First-principles data

a-SiO<sub>2</sub> slab with 4.1 surface OH per nm², MoCl5 adsorbed on a full inhibitor layer of 2,2,6,6-tetramethyl-3,5-heptanedione (enol) (bound by Hthd + OH* → C11H19O2* + H2O; 1.4 per nm²), less one molecule per cell,, in-plane cell area 1.45 nm² by r2SCAN+rVV10 (remark: not checked against measurements; one patch of a glass that a learned potential made; the slab has a lower form) => molecular adsorption energy (negative if bound) -1.27 eV